DFT results

Compound; System; Theory; Remark; Result
thermal ALD of MoSi2 on Si-terminated tetragonal MoSi2(112) from Mo(N(CH3)2)4, then SiH3Cl; doses: 10 Pa for 2 s then 100 Pa for 10 s, with 5 s purges; a mean-field microkinetic model on optB88-vdW//rev-vdW-DF2 (worse than guessing on published processes); "this model missed its lab check; growth from the precursor alone may be false; the model has no sink for the precursor's carbon, so any that stays limits growth; unlimited, CVD-like growth from an endless supply of gas, off the film's composition, with solid Si3N4 favoured"; "net growth per cycle (GPC) of Mo at 300 °C 75 atoms/nm²; net growth per cycle (GPC) of Si at 300 °C 0.32 atoms/nm²"
thermal ALD of Mo on Mo(110) using MoOCl4 and HCOOH; doses: 10 Pa for 2 s then 100 Pa for 10 s, with 5 s purges; a mean-field microkinetic model on optB88-vdW//rev-vdW-DF2 (worse than guessing on published processes); "this model missed its lab check; saturation is unsure, as dense layers rebuild the surface; no growth of Mo, with solid MoCl2 favoured; that may be false, as this functional puts deposition too far uphill; not yet steady"; net growth per cycle (GPC) of Mo at 100 °C 0.00 atoms/nm²